{"compound": "interfacial S in the Rh(111)/SiO₂(0001) coincidence interface (crystalline SiO₂, α-quartz structure, O-terminated)", "system": "interfacial solute density of one atom per 0.81 nm², 13:4 surface cells in coincidence at 13.9°, SiO₂ side strained by -1.5% and -1.5%", "method": "r2SCAN", "remark": "this method missed its lab check; an idealized interface, with no sites tried inside the SiO2; the host has moments that may be an artifact; the fracture surfaces are metastable; the bare oxygen-rich face may have a lower form", "Rice-Wang change in the work of separation per solute atom (negative if embrittling) (solute on the Rh fracture surface) [eV]": -3.01, "change in the work of separation per area (solute on the Rh fracture surface) [J/m²]": -0.59}
{"compound": "Pca2₁ Hf₀.₅Zr₀.₅O₂ with 3.12% Ce on the cation sites", "system": "stress-free, Zr₁₆Hf₁₅CeO₆₄ SQS supercell, one configuration", "method": "r2SCAN+rVV10", "lattice constant a [Å]": 5.261, "lattice constant b [Å]": 5.054, "lattice constant c [Å]": 5.078}